| Crystal | System | Method | Remark | Result |
|---|---|---|---|---|
| amorphous InGaZnO4 of low density (5.53 g/cm³) | O atom (bonded to 1 Ga and 2 Zn; to 2 Ga and 1 Zn without the defect; 3.50 Å from the defect) at an O vacancy holding one H (charge +1; as H on metal; the missing O was bonded to 2 In, 1 Ga and 1 Zn; nearest metals Ga at 1.8 Å, In at 2.2 Å, In at 2.6 Å, Zn at 3.6 Å and Zn at 3.7 Å) | LAK on r²SCAN geometries | such values missed their lab check; a learned potential made the glass; includes a lasting rearrangement of the glass | C_Q (e²qQ/h) of ¹⁷O 3.86 MHz |
| amorphous In-Ga-Zn oxide (In:Ga:Zn = 1:1:4) | O atom (bonded to 1 Ga and 3 Zn at 1.86 to 2.08 Å), defect-free, quenched sample 4 | LAK on r²SCAN geometries | such values missed their lab check; a learned potential made the glass | C_Q (e²qQ/h) of ¹⁷O -2.74 MHz |
| a-Ga-Zn-O (cation ratio Ga:Zn = 2:1) | O atom (bonded to 2 Ga and 1 Zn; 2.78 Å from the defect) at an O vacancy (charge +2; the missing O was bonded to 3 Ga; nearest metals Ga at 2.0 Å, Ga at 2.2 Å, Ga at 2.4 Å, Zn at 3.1 Å and Ga at 3.1 Å) | HSE06 on r²SCAN geometries | such values missed their lab check; a learned potential made the glass | C_Q (e²qQ/h) of ¹⁷O 4.51 MHz |
| amorphous Ga<sub>2</sub>O<sub>3</sub> (a-Ga<sub>2</sub>O<sub>3</sub>) | O atom (bonded to 3 Ga; 3.89 Å from the defect) at an O vacancy holding two H (charge +2; as one H on metal and a hydroxyl; the missing O was bonded to 3 Ga; nearest metals Ga at 1.8 Å, Ga at 1.8 Å, Ga at 2.6 Å, Ga at 3.1 Å and Ga at 3.5 Å) | LAK on r²SCAN geometries | such values missed their lab check; a learned potential made the glass | C_Q (e²qQ/h) of ¹⁷O 4.14 MHz |
| amorphous In2O3 | O atom (bonded to 4 In; 2.17 Å from the defect) at an O vacancy holding two H (charge +2; as one H on metal and a hydroxyl; the missing O was bonded to 4 In; nearest metals In at 2.0 Å, In at 2.3 Å, In at 2.4 Å, In at 3.0 Å and In at 3.7 Å) | r2SCAN | such values missed their lab check; a learned potential made the glass | C_Q (e²qQ/h) of ¹⁷O -2.50 MHz; asymmetry η<sub>Q</sub> of the quadrupole coupling tensor 0.69 |
| amorphous In-Ga oxide (In:Ga = 1:5) | O atom (bonded to 1 In and 2 Ga; 2.97 Å from the defect) at an O vacancy holding two H (charge +2; as one H on metal and a hydroxyl; the missing O was bonded to 3 Ga; nearest metals Ga at 2.0 Å, Ga at 2.2 Å, Ga at 2.6 Å, Ga at 3.2 Å and Ga at 3.4 Å) | r2SCAN | such values missed their lab check; a learned potential made the glass; the sign means little, as η is near 1 | C_Q (e²qQ/h) of ¹⁷O 4.36 MHz; asymmetry η<sub>Q</sub> of the quadrupole coupling tensor 0.90 |
| amorphous InGaZnO_x (In/Ga/Zn molar ratio 4/2/3) | O atom (bonded to 2 In and 2 Zn at 1.95 to 2.26 Å), defect-free, melt-quenched sample 2 | r²SCAN with semicore states | such values missed their lab check; a learned potential made the glass | C_Q (e²qQ/h) of ¹⁷O -1.99 MHz |
| amorphous InGaZnO_x (In/Ga/Zn molar ratio 5/1/3) | O atom (bonded to 2 In and 2 Zn; 3.26 Å from the defect) at an O vacancy (charge +2; the missing O was bonded to 2 In and 2 Zn; nearest metals Zn at 2.3 Å, In at 2.6 Å, Zn at 2.8 Å, In at 2.8 Å and Ga at 3.1 Å) | LAK on r²SCAN geometries | such values missed their lab check; a learned potential made the glass; includes a lasting rearrangement of the glass | C_Q (e²qQ/h) of ¹⁷O 2.95 MHz |
| a-In-Zn-O (cation ratio In:Zn = 1:5) | O atom (bonded to 4 Zn; 3.74 Å from the defect) at interstitial H (charge -1; as a hydroxyl; nearest metals Zn at 2.3 Å, Zn at 2.3 Å, In at 2.5 Å, Zn at 2.6 Å and Zn at 2.6 Å) | HSE06 on r²SCAN geometries | such values missed their lab check; a learned potential made the glass; it may ionize in a larger cell; metals trap two of the electrons, and in HSE06 such forms are almost never as stable as charge +1; includes a lasting rearrangement of the glass | C_Q (e²qQ/h) of ¹⁷O -2.43 MHz |
| amorphous InGaZnO_x (In/Ga/Zn molar ratio 1/1/2) | O atom (bonded to 1 In and 3 Zn; 3.41 Å from the defect) at an O vacancy (charge 0; the missing O was bonded to 1 In, 1 Ga and 2 Zn; nearest metals In at 1.5 Å, Zn at 2.2 Å, Zn at 2.3 Å, Ga at 2.7 Å and Zn at 3.5 Å) | LAK on r²SCAN geometries | such values missed their lab check; a learned potential made the glass | C_Q (e²qQ/h) of ¹⁷O -3.52 MHz |
| amorphous InGaZnO_x (In/Ga/Zn molar ratio 2/3/1) | O atom (bonded to 1 In and 2 Ga; 3.87 Å from the defect) at interstitial H (charge -1; as a hydroxyl; nearest metals Zn at 2.4 Å, In at 2.5 Å, In at 2.5 Å, In at 2.6 Å and In at 2.9 Å) | r2SCAN | such values missed their lab check; a learned potential made the glass; metals trap two of the electrons, and in HSE06 such forms are almost never as stable as charge +1; includes a lasting rearrangement of the glass | C_Q (e²qQ/h) of ¹⁷O 5.69 MHz; asymmetry η<sub>Q</sub> of the quadrupole coupling tensor 0.27 |
| amorphous InGaZnO_x (In/Ga/Zn molar ratio 3/1/1) | O atom (bonded to 1 In, 1 Ga and 2 Zn; 3.17 Å from the defect) at an O vacancy (charge +2; the missing O was bonded to 2 In and 2 Zn; nearest metals In at 2.0 Å, Zn at 2.3 Å, Zn at 2.3 Å, In at 3.0 Å and Zn at 3.4 Å) | LAK on r²SCAN geometries | such values missed their lab check; a learned potential made the glass; includes a lasting rearrangement of the glass | C_Q (e²qQ/h) of ¹⁷O 0.98 MHz |
| amorphous InGaZnO_x (In/Ga/Zn molar ratio 2/1/1) | O atom (bonded to 3 In and 1 Ga; 2.95 Å from the defect) at an O vacancy holding two H (charge +2; as one H on metal and a hydroxyl; the missing O was bonded to 4 In; nearest metals In at 2.0 Å, In at 2.3 Å, In at 2.4 Å, In at 2.7 Å and In at 3.6 Å) | r2SCAN | such values missed their lab check; a learned potential made the glass | C_Q (e²qQ/h) of ¹⁷O 2.75 MHz; asymmetry η<sub>Q</sub> of the quadrupole coupling tensor 0.83 |
| a-In-Ga-O (cation ratio In:Ga = 3:1) | O atom (bonded to 4 In; 3.37 Å from the defect) at interstitial H (charge -1; as a hydroxyl; nearest metals Ga at 2.5 Å, Ga at 2.5 Å, In at 2.5 Å, In at 2.6 Å and In at 2.7 Å) | HSE06 on r²SCAN geometries | such values missed their lab check; a learned potential made the glass; metals trap two of the electrons, and in HSE06 such forms are almost never as stable as charge +1 | C_Q (e²qQ/h) of ¹⁷O -1.74 MHz |
| amorphous InGaZnO_x (In/Ga/Zn molar ratio 1/2/1) | O atom (bonded to 3 Ga at 1.82 to 2.09 Å), defect-free, melt-quenched sample 4 | HSE06 on r²SCAN geometries | such values missed their lab check; a learned potential made the glass | C_Q (e²qQ/h) of ¹⁷O 5.98 MHz |
| amorphous In-Ga-Zn oxide (In:Ga:Zn = 3:1:2) | O atom (of a hydroxyl; neighbours In at 2.27 Å (which has 6 O), In at 2.30 Å (5 O), In at 2.32 Å (6 O); H at 0.977 Å; 0.98 Å from the defect) at interstitial H (charge -1; as a hydroxyl; nearest metals In at 2.3 Å, In at 2.4 Å, In at 2.4 Å, In at 2.8 Å and In at 2.9 Å) | r2SCAN | such values missed their lab check; a learned potential made the glass; it may ionize in a larger cell; metals trap two of the electrons, and in HSE06 such forms are almost never as stable as charge +1 | C_Q (e²qQ/h) of ¹⁷O -5.85 MHz; asymmetry η<sub>Q</sub> of the quadrupole coupling tensor 0.14 |